Computed values

Calculations on Mo4FeCoB4 (P4/m) (-1% biaxial strain in the (110) plane) with PW91 yield a density of states within about 0.2 eV of the Fermi level of 0.548 states/eV per atom, a spin polarisation near the Fermi level of -20.50 % and a largest spin moment on one atom of 1.799 μB.